Simulation summary

Within optB86b-vdW, Al substituting for Ni (Al_Ni) (site 2 of 2) in TiWNi2Si2 in P21/m (1 out of 8) is found to have a density of states within about 0.4 eV of the Fermi level of 0.576 states/eV per atom.

Within DFT (PBEsol), the (110) surface of Nb4Mo3Cr in P4/mmm (4.5 Å film) is found to have a density of states within about 0.2 eV of the Fermi level of 1.405 states/eV per atom, a spin polarisation near the Fermi level of -2.91 % and a largest spin moment on one atom of 1.320 μB.

Within MS1, Na substituting for Zr (Na_Zr) in Hf2ZrIrAu2Al3 in Amm2 (1 out of 4) (remark: doubtful: it includes the strain energy of another functional's geometry) is found to have a substitution energy of 2.48 eV.

Within HSE06 hybrid DFT, InAl3As2Sb2 in P3m1 is found to have a volume of 27.3 Å³ per atom.

Within HSE12, BaPdGa(110) in P213 (9.6 Å thick film) (remark: doubtful: it includes the strain energy of another functional's geometry) is found to have a surface energy of 0.63 J/m².

Within HSE06+D3(BJ), As substituting for Se (As_Se) (site 2 of 4) in In5Ga3Te4Se4 in P3m1 (1 out of 12) (remark: doubtful: it includes the strain energy of another functional's geometry) is found to have a substitution energy of 1.42 eV.

Within PET-OMat-S (machine-learned potential), ScAuIn in P63/mmc is found to have a lowest optical phonon at the zone centre (negative if imaginary) of 31.34 cm⁻¹.

Ti3TaNb2GeSi2 in Amm2 was studied in LDA+SOC, where its theoretical band gap equals 0.00 eV.

Within MS-B86bl, Y substituting for Hf (Y_Hf) in HfCr2Al5 in C2/m (1 out of 4) (remark: doubtful: it includes the strain energy of another functional's geometry) is found to have a substitution energy of -2.46 eV.

Au substituting for Cu (Au_Cu) (next to 2 Al, 8 Cu and 2 Ni) in NiCu6Al in P4/mmm (1 out of 24) was studied in r2SCAN+rVV10+SOC (remark: doubtful: it includes the strain energy of another functional's geometry), where its substitution energy equals -0.02 eV.

Within DFT (PBEsol), Cs2SnBr4I2(100) in I4/mmm (4.0 Å thick film) is found to have a surface energy of 0.10 J/m².

Within r2SCAN meta-GGA, a 2D form of BiSbSe3 (remark: doubtful) is found to have an ionization energy of 5.85 eV.

Pt substituting for Fe (Pt_Fe) (site 2 of 3) in Fe7Ni in P4/mmm (1 out of 28) was studied in r2SCAN meta-GGA, where its density of states within about 0.4 eV of the Fermi level equals 0.804 states/eV per atom, its spin polarisation near the Fermi level equals -66.26 %, its net spin moment of the cell equals 74.72 μB and its largest spin moment on one atom equals 2.730 μB.

The (100) surface of MgCu2SiS4 in I-42m (13.4 Å film) was studied in DFT-LDA, where its ionization energy equals 5.78 eV.

Ca6HfSe8 in Fm-3m was studied in HSE06 hybrid DFT, where its electron effective mass equals 0.54 electron masses.

Within HSE06 hybrid DFT, a neutral O interstitial in IrMnO4 in I41md (24-atom cell) (remark: doubtful: the cells may be in different spin or electronic states, so their differences needn't come from the stated change) is found to have a theoretical widest gap near the Fermi level of 1.165 eV, a theoretical gap between filled and empty levels of 1.165 eV, a net spin moment of the cell of 0.000 μB and a largest spin moment on one atom of 2.928 μB.